r2SCAN meta-GGA predicts that an O atom (bonded to 2 In, 1 Ga and 1 Zn; 3.35 Å from the defect) at interstitial H (charge +1; as a hydroxyl; nearest metals Ga at 2.7 Å, Ga at 2.7 Å, In at 2.8 Å, In at 2.8 Å and In at 3.0 Å) in amorphous In-Ga-Zn oxide (In:Ga:Zn = 4:1:1) (remark: such values missed their lab check; a learned potential made the glass) has an oxygen-17 quadrupolar coupling C_Q of 2.03 MHz and an asymmetry parameter η of the electric field gradient tensor of 0.66. PW6B95-D3(BJ)//ωB97X-D3(BJ) gives the gas-phase protolysis TiF2I2 + HF → TiF3I + HI (remark: the same calculation in ωB97M-V missed its lab check on activation energies) a ΔH‡ (298 K, singlet path, vs. separated reactants) of 28.7 kJ mol⁻¹.